We ran rev-vdW-DF2 on r2SCAN+rVV10 geometries on one B atom on free-standing monolayer h-BN with a 21.8° tilt boundary of pentagons and heptagons, with B-B bonds (the relaxed defect's two sides differ, and one is called the upper, at the transition state for passing through) (remark: bonds of the sheet break open; the top is no saddle, but the path's highest minimum; changing places with one of the sheet's atoms may be far easier) and found that its total spin magnetic moment is 1 μB.
When Ga-site Zr paired with an O vacancy in β-Ga2O3 (Ga site with 6 O neighbours at a mean 2.00 Å and O site with 3 Ga neighbours at a mean 1.87 Å, magnetic moment 0 μ_B at q = +1 and 1 μ_B at q = 0) is calculated with DD-r2SCAN (remark: the pair isn't bound at some charges; from an extrapolated curve; such barriers missed their lab check, and real ones can be far lower), the E_b (Marcus), electron capture, q = +1 is 0.07 eV.
When Re at an interstitial site in diamond cubic Si (Fd-3m) (charge 0, spin 1/2, about D2 symmetry, nucleus: Si with 4 Si at 2.35 to 2.36 Å, 4.5 Å from the atom with the most spin, mean of 4 alike, the lower in axial coupling's size of 2 such) is calculated with hybrid DFT (HSE06) (remark: the isotropic part lacks core polarization), the isotropic hyperfine constant a(²⁹Si) is -11.9 MHz and the A_dip(²⁹Si) (A∥ = A_iso + 2A_dip) is -0.48 MHz.
When an O atom (bonded to 3 Ga; 3.71 Å from the defect) at an O vacancy holding one H (charge +1; as H on metal; the missing O was bonded to 3 Ga; nearest metals Ga at 1.8 Å, Ga at 2.1 Å, Ga at 2.9 Å, Ga at 3.1 Å and Ga at 3.7 Å) in amorphous oxide of Ga and Zn in the atomic ratio 5:1 is calculated with LAK on r2SCAN geometries (remark: such values missed their lab check; a learned potential made the glass; includes a lasting rearrangement of the glass), the ¹⁷O quadrupole coupling C_Q (eQV_zz/h) is 5.93 MHz.
When GaN (P63mc) at a doping level of 1.2×10²¹ cm⁻³ (2.78% substitution of Ga by Al) (neutral dopants in a periodic supercell, undoped r2SCAN lattice parameters, without SOC) is calculated with TASK on r2SCAN geometries (remark: not checked against measurements), the number of free carriers per dopant atom in the host bands is 0.00.
We ran PBEsol on HSE06 geometries on Hf-site Sc paired with Zr-site Y in ordered Hf0.5Zr0.5O2 (Pc) (polar orthorhombic phase, Hf and Zr in alternate (001) planes, charge -1, spin 1/2, about C1 symmetry, nucleus: Hf with 7 O at 2.04 to 2.22 Å, 2.17 Å from the atom with the most spin) (remark: this charge is never the stable one) and found that its atomic spin population (Voronoi partitioning) is -0.011 electrons.
When the reaction O-H* + (O)2Ti(OiPr)2* → (O)3Ti(OiPr)* + iPrOH (later ligand exchange; following O-H* + Ti(OiPr)4 → O-Ti(OiPr)3* + iPrOH and then O-H* + O-Ti(OiPr)3* → (O)2Ti(OiPr)2* + iPrOH; the grafted Ti is bonded to two O and one OH of the surface) on α-Al2O3(0001) hydroxylated to 15.3 bridging OH/nm² (slab area 1.37 nm² per cell) is calculated with r2SCAN+rVV10 (remark: this method missed its lab check on barriers), the forward barrier relative to the initial state of the path is 0.37 eV, the E(TS) − E(adsorbed products) is 0.12 eV and the overall E_a (max. rise from any state to a later state, incl. desorption) is 0.78 eV.
When a Zn atom (bonded to 3 O; 3.89 Å from the defect) at interstitial H (charge +1; as a hydroxyl; nearest metals Zn at 2.3 Å, Zn at 2.4 Å, Ga at 2.6 Å, Zn at 2.7 Å and Zn at 3.1 Å) in amorphous oxide of Ga and Zn in the atomic ratio 1:2 is calculated with LAK on r2SCAN geometries (remark: such values missed their lab check; a learned potential made the glass; includes a lasting rearrangement of the glass), the ⁶⁷Zn NMR quadrupolar coupling parameter C_Q is 53.5 MHz.
We ran ωB97X-D3(BJ) on the transition state of the gas-phase reaction Hf(CH3)2Cp2 + cyclo[OSiH2OSiH2OSiH2OSiH2] → Hf(OSiH2OSiH2OSiH2OSiH2(cyclo[CHCHCHCHCH]))(CH3)2Cp (singlet path; second reactant: a molecular model of a siloxane ring of four Si; surface modeled: silica) (remark: another of the model's groups binds in the highest saddle, which may lie too low) and found that its MBO(C–Si) for the additional bond between reactants 1 and 2 is 0.23 and its Hirshfeld fragment charge (first reactant) is 0.04 e.
When an In atom (with a share of the trapped electrons; neighbours O at 2.10, 2.17 and 2.21 Å; nearest metal In at 2.82 Å; 3.06 Å from the defect) at interstitial H (charge -1; as a hydroxyl; nearest metals In at 2.6 Å, In at 2.8 Å, In at 2.8 Å, In at 2.8 Å and In at 2.8 Å) in amorphous oxide of In and Zn in the atomic ratio 5:1 is calculated with DFT (r2SCAN) (remark: such values missed their lab check, which had only other elements; a learned potential made the glass; it may ionize in a larger cell; metals trap two of the electrons, and in HSE06 such forms are almost never as stable as charge +1; includes a lasting rearrangement of the glass; the sign means little, as η is near 1), the nuclear quadrupole interaction constant C_Q(¹¹⁵In) is 385 MHz and the η (EFG) is 0.94.
When an O atom (neighbours Ga at 1.84 Å (which has 4 O), In at 2.18 Å (6 O), In at 2.20 Å (5 O); 2.19 Å from the defect) at an O vacancy (charge +2; the missing O was bonded to 2 In and 1 Ga; nearest metals In at 2.0 Å, In at 2.1 Å, Ga at 2.4 Å, In at 2.9 Å and Ga at 3.4 Å) in amorphous In-Ga oxide (In:Ga = 2:1) is calculated with LAK on r2SCAN geometries (remark: such values missed their lab check; a learned potential made the glass; includes a lasting rearrangement of the glass), the ¹⁷O quadrupole coupling C_Q (eQV_zz/h) is 4.92 MHz and the η (EFG) is 0.19.
When the reaction NiCl2(g) + HCOOH(g) → Ni(s) + CO2(g) + 2 HCl(g) is calculated with rev-vdW-DF2 (remark: this method missed its lab check, putting depositions too far uphill), the electronic energy of reaction is -1.41 eV, the reaction Gibbs energy at 200 °C with all gaseous species at partial pressures of 1 bar is -1.99 eV, the reaction Gibbs energy at 300 °C with all gaseous species at partial pressures of 1 bar is -2.07 eV and the reaction Gibbs energy at 400 °C with all gaseous species at partial pressures of 1 bar is -2.16 eV.
We ran RPBE//rev-vdW-DF2 on the dissociation of adsorbed CH3OH into adsorbed CH2OH and H on Cl-precovered Mo(110) (8.9 Cl atoms per nm²) (cell cross-section 1.12 nm^2) (remark: the layer rearranges into a higher form than its reference, and a lower one may exist; it binds differently on the clean surface) and found that its transition-state destabilisation relative to the clean surface, both energies referenced to the gas (positive = less stable) is 1.81 eV.
When the band of the skeletal bend at C bonded to O, two Ru and W (mixed with the skeletal bend at Ru bonded to C, O and 9 Ru; the 3rd highest in wavenumber of 3 such; one mode per cell) at the reacting site before the step W(CO)5* → W(CO)4* + CO* (earlier: W(CO)6 dissociates at its bond to CO) on bare ruthenium (0001) substrate (supercell cross-section 1.0 nm²) is calculated with r2SCAN+rVV10, the assigned motion's contribution to the vibrational band is 22 %.
We ran RPBE//rev-vdW-DF2 on CH3* dissociating into CH2* and H* on Ni/Si-terminated NiSi (111) precovered with 5.2 CH3 per square nanometre (cell cross-section 1.16 nm^2) and found that its activation energy (E_a) relative to the adsorbed reactant state is 0.85 eV and its transition-state destabilisation relative to the clean surface, both energies referenced to the gas (positive = less stable) is 0.72 eV.
When the reaction O-Ta(NMe2)4* → O-TaH(NMe2)3* + MeN=CH2 (β-hydride elimination; following O-H* + Ta(NMe2)5 → O-Ta(NMe2)4* + HNMe2; the grafted Ta is bonded to one O of the surface) on SiO2(101) (α-cristobalite, 4.9 single silanols/nm²) (slab area 1.63 nm² per cell) is calculated with HSE06-D3(BJ)//r2SCAN+rVV10, the computed thin-slab band gap with surface states for the starting surface is 4.72 eV, the slab HOMO energy vs. vacuum before reaction is -5.68 eV, the slab LUMO energy relative to vacuum before the reaction step is -0.96 eV, the computed thin-slab E_g including surface states after reaction and desorption of any gaseous byproduct is 4.79 eV, the position of the slab's highest filled level on the vacuum scale following the reaction and release of any volatile product is -5.83 eV and the slab ε_LUMO referenced to the vacuum level (after the step, any evolved gas removed) is -1.04 eV.